Computed values

Ru<sub>2</sub>Si (Pnma, No. 62)
functional: AM05
electronic DOS in a window of about ±0.4 eV centered on the Fermi energy: 0.799 states/eV per atom

Ti<sub>2</sub>Co (Fd-3m, No. 227), Zr substituting for Ti (ZrTi) (6-fold site), site fraction 1/16
functional: LDA
electronic DOS in a window of about ±0.4 eV centered on the Fermi energy: 1.196 states/eV per atom

Hf2NbZr3GeSi2 (Amm2)
functional: GGA-PBEsol
electronic DOS in a window of about ±0.4 eV centered on the Fermi energy: 0.494 states/eV per atom
maximum phonon frequency at Γ (simulation cell): 366.6 cm-1

ScHfCu (I4mm, No. 107)
functional: r²SCAN
electronic DOS in a window of about ±0.4 eV centered on the Fermi energy: 1.135 states/eV per atom

double perovskite Ba<sub>2</sub>CdReO<sub>6</sub>, Sr substituting for Ba (SrBa), site fraction 1/8
functional: HSE03
electronic DOS in a window of about ±0.4 eV centered on the Fermi energy: 0.045 states/eV per atom
degree of spin polarisation around E<sub>F</sub>: 96.28 %
total magnetic moment per cell: 4 μB
maximum site-projected spin moment: 0.528 μB

Pt<sub>3</sub>In<sub>7</sub> (Im-3m, No. 229), vanadium substituting for In (4-fold site), site fraction 1/28
functional: GGA-PBEsol
electronic DOS in a window of about ±0.4 eV centered on the Fermi energy: 0.365 states/eV per atom
degree of spin polarisation around E<sub>F</sub>: 24.21 %
maximum site-projected spin moment: 2.515 μB

NbSnS<sub>2</sub>Se<sub>2</sub> (P-3m1, No. 164), Fe substituting for Sn (FeSn), site fraction 1/4
functional: r2SCAN+rVV10
electronic DOS in a window of about ±0.4 eV centered on the Fermi energy: 0.369 states/eV per atom

CaMg<sub>5</sub>La<sub>2</sub> (C2/m, No. 12), neutral La-on-Ca antisite defect (LaCa), periodic cell with 32 atoms
functional: r2SCAN+rVV10
electronic DOS in a window of about ±0.4 eV centered on the Fermi energy: 0.787 states/eV per atom

1T-TaS<sub>2</sub>, Ni substituting for Ta (NiTa), site fraction 1/9
functional: r2SCAN+D3(BJ)
remark: doubtful
electronic DOS in a window of about ±0.4 eV centered on the Fermi energy: 0.382 states/eV per atom
total magnetic moment per cell: 2.121 μB
maximum site-projected spin moment: 1.331 μB

Ti<sub>5</sub>NbNi<sub>6</sub>Ag<sub>3</sub> (Cm, No. 8), two dopants in close proximity
functional: rev-vdW-DF2
electronic DOS in a window of about ±0.4 eV centered on the Fermi energy: 0.866 states/eV per atom

La<sub>2</sub>Ir<sub>4</sub>GaSi<sub>3</sub> (P-4m2, No. 115), neutral Si vacancy (VSi) (5-fold site), periodic cell with 30 atoms
functional: r²SCAN
electronic DOS in a window of about ±0.4 eV centered on the Fermi energy: 0.456 states/eV per atom

Ti<sub>2</sub>FeRh<sub>5</sub>B<sub>2</sub> (P4/mbm, No. 127)
functional: GGA-PBEsol
electronic DOS in a window of about ±0.4 eV centered on the Fermi energy: 0.745 states/eV per atom
degree of spin polarisation around E<sub>F</sub>: -31.07 %
maximum site-projected spin moment: 3.100 μB